Crystal & Space group & System & Method & Remark & Result \\
\hline
Ti(CH3CH(CH3)O)4 adsorbed on Si-terminated C54-TiSi2(111) & - & - & rev-vdW-DF2 & this method missed its lab check on binding energies & ΔG of adsorption at 200 °C and a pressure of 10 Pa, harmonic adsorbate model -0.23 eV; ΔG of adsorption at 300 °C and a pressure of 10 Pa, harmonic adsorbate model 0.12 eV; ΔG of adsorption at 400 °C and a pressure of 10 Pa, harmonic adsorbate model 0.46 eV \\
anatase TiO$_2$ & - & Mg dopant on a Ti site (Mg$_{\mathrm{Ti}}$), μ$_{tot}$(q = +1) = 1 μB, μ$_{tot}$(q = 0) = 0 μB & HSE06 + one-dimensional multiphonon theory & the same atoms are lower as another defect; other routes probably dominate; such values missed their lab check badly, and real capture can be far faster & direct MPE electron capture cross section at 300 K (initial charge +1) 4.8e-22 cm²; direct MPE electron capture cross section at 150 K (initial charge +1) 1.9e-22 cm²; direct MPE electron capture cross section at 450 K (initial charge +1) 1.4e-21 cm²; electron capture coefficient C$_n$ at 300 K by direct multiphonon capture, initial charge state +1 6.1e-15 cm³/s; thermal activation energy of σ$_n$ near 300 K, electron capture at q = +1 0.06 eV \\
reaction AlH(Cp)* → Al(Cp)* + H* on Al/Ru-terminated RuAl(110) & - & - & harmonic transition-state theory on RPBE//rev-vdW-DF2 & an adsorbate's ring lies on the surface, and has nearly left its metal & log10 of the forward rate constant in s⁻¹ at 200 °C 11.9; log10 of the forward rate constant in s⁻¹ at 300 °C 12.1; log10 of the forward rate constant in s⁻¹ at 400 °C 12.3 \\
gas-phase dissociative ionization e⁻ + Ni(vtms)(CO)3 → Ni(vtms)(CO)2⁺ + CO + 2 e⁻ & - & vtms: vinyltrimethylsilane & PBE0-D3(BJ)//ωB97X-D3(BJ) & not checked against measurements; the double hybrid and the other functionals disagree & thermodynamic energy threshold E$_{thr}$ at 0 K 7.99 eV \\
Sb on the Si site near the interface of SiO$_2$ on Si$_3$N$_4$ & - & at a depth of 1.3 Å in amorphous SiO$_2$ from interface 2, with 1 N and 3 O nearest neighbors & HSE06 hybrid DFT & one site in one model & total spin magnetic moment (q = 0) 1 μB; shortest bond length of the Sb atom, to O, charge state 0 1.918 Å; IAO partial charge on Sb (charge state 0) 1.83 e; Hirshfeld spin moment of the Sb atom carrying the most spin, charge state 0 0.45 μB \\
a-In–Ga–Zn–O with cation ratio In:Ga:Zn = 3:1:1 & - & O atom (bonded to 1 In and 2 Ga; 3.31 Å from the defect) at interstitial H (charge -1; as a hydroxyl; nearest metals Ga at 2.5 Å, In at 2.6 Å, In at 2.6 Å, Ga at 2.6 Å and In at 3.1 Å) & HSE06 on r2SCAN geometries & such values missed their lab check; a learned potential made the glass; metals trap two of the electrons, and in HSE06 such forms are almost never as stable as charge +1 & ¹⁷O C_Q 5.16 MHz \\
Ir4 cluster adsorbed on the clean (001) surface of monoclinic WO$_3$ & - & lowest total energy among the structures sampled, no cluster-surface reaction & GGA-PBEsol & the same calculation in r2SCAN+rVV10 missed its lab check & E$_{form}$ per atom (vs. bulk metal) 2.56 eV; binding energy per atom relative to free atoms (positive = bound) 5.82 eV; binding energy relative to separate adsorbed clusters of 2 and 2 atoms (positive if bound) 3.01 eV \\
In-Ga-O in the amorphous phase (In:Ga at. ratio 1:2) & - & O atom (bonded to 2 In and 1 Ga at 1.82 to 2.17 Å), defect-free, melt-quenched sample 3 & r2SCAN with semicore states & such values missed their lab check; a learned potential made the glass & ¹⁷O C_Q 4.36 MHz \\
an O vacancy near the interface of amorphous SiO2 on amorphous InGaZnO4 (model 2) & - & 3.2 Å into the amorphous InGaZnO4 from interface 1 & TASK & one site in one model; one charge is only metastable; the defect moves or rebonds away from this site; an unsure charge correction; a lower structure may be missing; the same calculation in HSE06 missed its lab check & E$_t$ − E$_v$ (+2/+1), a-InGaZnO$_4$ 3.73 eV \\
cubic diamond (C) & - & native C interstitial paired with interstitial H (C$_{\mathrm{i}}$–H$_{\mathrm{i}}$), μ$_{tot}$(q = 0) = 1 μB, μ$_{tot}$(q = -1) = 0 μB & HSE06 hybrid DFT & - & (0/1-) defect level above the top of the valence band 4.24 eV; (0/1-) defect level below the bottom of the conduction band 1.05 eV \\
W & Im$\bar{3}$m, no. 229 & ordered alloy with Rh substituting for 1 of 16 W atoms, W$_{15}$Rh (Pm-3m), neutral cell, [100] uniaxial tension with lateral and shear stresses relaxed & r2SCAN meta-GGA & - & E$_{strain}$ at tensile strain ε = 13.9% 229.0 meV per atom; E$_{strain}$ at tensile strain ε = 15% 254.9 meV per atom; E$_{strain}$ at tensile strain ε = 16.2% 282.9 meV per atom; E$_{strain}$ at tensile strain ε = 17.5% 309.4 meV per atom \\
interstitial O near the interface of Al2O3 on 4H-SiC(0001) & - & 0.5 Å into the amorphous Al2O3 from interface 2, the C face, (000-1), of 4H-SiC against Al2O3, bonded to 3 Al at charge 0, bonded to 4 Al at charge -2 & HISS & one site in one model; includes a wider rearrangement of the stack; the defect moves or rebonds away from this site; not converged with the cell's size; its depth differs with its charge; the same calculation in HSE06 missed its lab check & 0/-2 trap level above the valence band edge of 4H-SiC 1.62 eV \\
hexagonal La2O3 & P-3m1 & Si on La's site next to interstitial H, charge +2, C1 but nearly Cs symmetry, local vibrational mode: the highest of 7, mainly a stretch of O-H & r2SCAN meta-GGA & may depend on the cell's size and k-points & change in harmonic wavenumber upon deuteration at the defect's H site -969.5 cm-1; harmonic H/D frequency ratio with the defect's H replaced by D 1.374; harmonic isotopic shift on replacing ¹⁶O with ¹⁸O at a site 0.97 Å from the defect's H -11.5 cm-1 \\
Ga-Zn-O in the amorphous phase (Ga:Zn at. ratio 2:1) & - & O atom (bonded to 2 Ga and 1 Zn; 3.07 Å from the defect) at an O vacancy (charge +2; the missing O was bonded to 2 Ga and 1 Zn; nearest metals Ga at 1.8 Å, Zn at 2.3 Å, Ga at 2.4 Å, Ga at 3.1 Å and Ga at 3.1 Å) & r2SCAN meta-GGA & not checked against measurements; a learned potential made the glass; without the cell's charged background, about 0.2 eV higher per unit of positive charge; with the core hole its sign may differ & O 1s binding energy shift without final-state effects, relative to the O average in the defect-free film -0.37 eV; defect-induced initial-state shift in the O 1s binding energy of the same atom 0.27 eV \\
H_i defect in amorphous In-Ga-Zn oxide, cation ratio In:Ga:Zn = 1:2:1 & - & model 3 (171 atoms/cell) & HSE06 hybrid DFT & a learned potential made the glass; the activation energy is too high, to judge by measurements & E$_m$ (long-range, from the deepest site), q = +1 1.28 eV \\
cubic Al$_3$Sc & Pm$\bar{3}$m, no. 221 & L12-ordered, fully relaxed [221] tensile test & r2SCAN meta-GGA & not checked against measurements & nominal tensile strain at the stress maximum 17.5 % \\
TiN(111), with a full layer of NH in the places of the next N & - & surface Ti atom (bonded to 3 N, and to N of the adsorbate; 0.7 Å above the adsorbate-free surface's top heavy atom) beside intact adsorbed NH2, coverage 1.08 per nm² & r2SCAN+rVV10 & an idealized termination; at best metastable, as a reacted form is lower; a bond of the surface opens & Ti-N bond length (min) 1.91 Å; maximum Ti–N bond length 1.93 Å; surface–adsorbate Ti–N bond length 1.92 Å \\
HfO2 & Pca21 & C on O's site next to Zr on Hf's site, charge +1, spin 1/2, on the O site with 4 Hf at a mean 2.18 Å, about C1 symmetry, nucleus: O with 1 C at 1.43 Å, 3 Hf at 2.13 to 2.74 Å and 1 Zr at 2.18 Å, 1.43 Å from the atom with the most spin & DD-PBE0 on HSE06 geometries & the electron may be partly the host's own & isotropic hyperfine interaction with the oxygen-17 nucleus -11.0 MHz; A$_{dip}$(¹⁷O) (A∥ = A$_{iso}$ + 2A_dip) -18.5 MHz; ¹⁷O quadrupolar coupling constant C$_Q$ -7.86 MHz; spin density integrated over the atom's Voronoi cell 0.104 electrons \\
cubic ZnTe & F$\bar{4}$3m, no. 216 & Pb dopant on a Zn site (Pb$_{\mathrm{Zn}}$) & r2SCAN+rVV10 with HSE06 band edges & a charge may not be stable; a further charge may be stable & maximum stable charge state 2 e \\
MIM capacitor with TiN(001) electrodes, amorphous HfO$_2$ and amorphous SiO$_2$ dielectrics and 1.7 added O per nm² & - & Ti atom (bonded to 5 N at 1.99 to 2.16 Å and 1 F at 2.25 Å; bonded to the added F; in the electrode's outer plane against the amorphous HfO2) at F on O's site (2.1 Å into the amorphous HfO2 from the electrode's outer plane) in a stack & LAK ΔSCF on r2SCAN geometries & atoms' shifts narrowly missed their lab check; one small model of the interface; the stack has a lower, rebuilt form & defect-induced shift in the Ti 2p binding energy of the same atom -0.29 eV \\
In-Ga-O in the amorphous phase (In:Ga at. ratio 2:1) & - & O atom (neighbours Ga at 1.89 Å (which has 4 O), Ga at 1.93 Å (4 O), In at 2.17 Å (5 O), In at 2.56 Å (5 O); 1.69 Å from the defect) at an O vacancy (charge +2; the missing O was bonded to 3 In and 1 Ga; nearest metals In at 2.1 Å, Ga at 2.1 Å, In at 2.4 Å, In at 2.7 Å and Ga at 3.1 Å) & LAK with a full core hole on r2SCAN geometries & such values missed their lab check; a learned potential made the glass & defect-induced shift of the same atom's O K-edge onset 0.52 eV; O K-edge XAS centroid shift vs. the same atom in the defect-free structure -0.17 eV \\
vapor-phase conversion of WCl$_6$ to W(N(CH$_3$)$_2$)Cl$_5$ by ligand exchange with SiH$_3$N(CH$_3$)$_2$ (byproduct SiH$_3$Cl) & - & - & ωB97X-D3(BJ) & - & change in entropy from reactants to products at 298 K and 1 bar 1.8 J/(mol K) \\
a single Sb adatom at a close-packed step of Cu(100) & - & - & GGA-PBEsol & not checked against measurements & adsorption energy at the step foot, relative to the free atom (negative = bound) -4.423 eV \\
monoclinic ZrO2 & P21/c & C on O's site next to Nb on Zr's site, charge -2, at a 4-fold site of O, C1 symmetry, atom: the defect's C, with 1 Nb, 3 Zr and 2 O as neighbours & r2SCAN meta-GGA & - & maximum eigenvalue of the atom's 3×3 on-site Hessian block (all other atoms frozen) 25.1 eV/Å²; middle eigenvalue of the on-site force-constant matrix with all other atoms held fixed 16.6 eV/Å²; on-site IFC (softest axis, other atoms fixed) 13.0 eV/Å² \\
aqueous [Bi(NH2OH)2(H2O)6]³⁺ & - & distorted dodecahedral, singlet, ligand bound by 2 O on N, protonated at amine N ×2; ligand, in any protonation state: hydroxylamine & B3LYP-D4/C-PCM with no outer waters & - & d(O–H) of the most positively charged hydrogen 0.972 Å; ZPE correction 611.0 kJ/mol; number of atoms coordinated to Bi 8 \\
otherwise H-terminated Si(001)-(2×1) with nonrebonded SB steps & - & reaction SbH3(g) → SbH2* + H* (dissociative adsorption) at two neighbouring atoms of a step's edge (bare Si and bare Si), lateral cell area of 4.73 nm² & r2SCAN+rVV10 & - & ZPE correction to the reaction energy, separated reactants → product 0.09 eV \\
AlN(0001):F (3 F per 4 top Al) + 4.0 HF nm⁻² & - & reaction HF(g) → HF(surface, split or whole), A = 1.00 nm² per surface cell & RPBE//r2SCAN+rVV10 & not checked against measurements; a rebuilt layer, which a real surface needn't reach; the polar slab has an unscreened field & average reaction energy from zero to this coverage -1.69 eV; interval-averaged reaction energy (coverage from 2.0/nm² to the current coverage) -1.96 eV \\
4H-SiC(0001), with one OH on each top Si atom & - & band of the antisymmetric C-H stretch of CH3 bonded to N (the higher in wavenumber of 2 such; 4 modes per cell) at the reacting site after the step O-H* + Hf(NMe2)4 → O-Hf(NMe2)3* + HNMe2, 1.0 nm² cell & r2SCAN+rVV10 & an idealized termination; the product may have lower forms & lowest harmonic frequency in the band 3064 cm-1; ω$_{harm}$ (highest mode of the band) 3099 cm-1 \\
NH$_2$/NH-terminated β-Si$_3$N$_4$(0001) (6.0 and 6.0 nm⁻², respectively) & - & reaction N-SiH(NMe2)2* + N → N-SiH(NMe2)(NMeCH2)* + NH (hydrogen abstraction by a radical; following N-H* + SiH(NMe2)3 → N-SiH(NMe2)2* + HNMe2; the grafted Si is bonded to one NH of the surface), lateral cell size 1.50 nm² & transition-state theory on rev-vdW-DF2//r2SCAN+rVV10 & not checked against measurements; the products lie above the transition state & log10 of the reaction rate per free site (s⁻¹) from the gas phase at 1 Torr and 100 °C 4.5; log10 of the reaction rate per free site (s⁻¹) from the gas phase at 1 Torr and 200 °C 4.6; log10 of the reaction rate per free site (s⁻¹) from the gas phase at 1 Torr and 300 °C 4.6; log10 of the reaction rate per free site (s⁻¹) from the gas phase at 1 Torr and 400 °C 4.7; base-10 logarithm of the forward reaction rate constant (s⁻¹) from the adsorbed complex at 100 °C 9.5; base-10 logarithm of the forward reaction rate constant (s⁻¹) from the adsorbed complex at 200 °C 10.3 \\
gaseous Zn(SiH3)2 & - & name: bis(silyl)zinc & G0W0@ωB97X-D3(BJ)//ωB97X-D3(BJ) & not checked against measurements & BE of occupied level 8 (levels counted from the highest, degeneracies grouped) 18.0 eV \\
interstitial H near the interface of amorphous La2O3 on amorphous SiO2 & - & 4.0 Å into the amorphous La2O3 from interface 1, bonded to 1 O at charge +2, bonded to 2 La at charge -1 & HSE06 hybrid DFT & one site in one model & total spin magnetic moment (q = +1) 0.00 μB; shortest bond length of the H atom, to O, charge state +1 0.983 Å; IAO partial charge on H (charge state +1) 0.35 e \\
a-Al$_2$O$_3$ functionalized with OH at 7.2 groups/nm² & - & surface O atom (bonded to H and 2 Al, and to Hf of the adsorbate; donating an H bond to O; 1.3 Å below the adsorbate-free surface's top heavy atom) beside intact adsorbed Hf(OiPr)4, surface concentration Γ = 0.45 nm⁻² & r2SCAN+rVV10 & one small patch, and a learned potential made the glass; the surface is metastable, as it has a lower form & O–H bond length 1.00 Å; O-Al bond length (min) 1.86 Å; maximum O–Al bond length 1.94 Å; surface–adsorbate O–Hf bond length 2.39 Å; H···O hydrogen-bond length (as donor) 1.73 Å \\